First-principles data

Task: estimate the MACE-MPA-0 (machine-learned potential) result for CsIn2P [I4_1/amd, No. 141].
Answer: lowest optical phonon at the zone centre (negative if imaginary) -135.8 cm⁻¹

Task: estimate the HSE06 result for Sc2CoAs [Amm2].
Answer: lowest optical phonon at the zone centre (negative if imaginary) 121.9 cm⁻¹

Task: estimate the r²SCAN result for HfAu4Zn [C2/m, No. 12].
Answer: lowest optical phonon at the zone centre (negative if imaginary) 60.12 cm⁻¹

Task: estimate the PET-OMat-S (machine-learned potential) result for La3GdIn4 [P4/mmm, No. 123].
Answer: lowest optical phonon at the zone centre (negative if imaginary) 42.69 cm⁻¹

Task: estimate the PET-OMat-S (machine-learned potential) result for RhCo7 [Fm-3m, No. 225].
Answer: lowest optical phonon at the zone centre (negative if imaginary) 96.90 cm⁻¹

Q: What does PET-OMAD-S (machine-learned potential) give for Zr2AuAg [Pmma, No. 51]?
A: The lowest optical phonon at the zone centre (negative if imaginary) is 51.23 cm⁻¹.

Q: What does MACE-MPA-0 (machine-learned potential) give for Ti4Pd3Au [Pm]?
A: The lowest optical phonon at the zone centre (negative if imaginary) is 64.35 cm⁻¹.

Q: What does PBEsol give for Ba2HfFeO6 [Fm-3m, No. 225]?
A: The lowest optical phonon at the zone centre (negative if imaginary) is 131.3 cm⁻¹.

Q: What does PET-OMAD-S (machine-learned potential) give for GeAs2S2Te2 [Imm2]?
A: The lowest optical phonon at the zone centre (negative if imaginary) is -135.9 cm⁻¹.

Q: What does MACE-MPA-0 (machine-learned potential) give for HfPd2In [P4/mmm] (+1.6% biaxial strain in the (001) plane)?
A: The lowest optical phonon at the zone centre (negative if imaginary) is 70.72 cm⁻¹.

Task: estimate the GFN1-xTB (tight binding) result for 4H-Ge (+3% [0001]/[11-20] shear strain).
Answer: lowest optical phonon at the zone centre (negative if imaginary) 41.33 cm⁻¹

Task: estimate the EAM (force field) result for Pd4Au2Ag3 [C2/m, No. 12].
Answer: lowest optical phonon at the zone centre (negative if imaginary) 58.54 cm⁻¹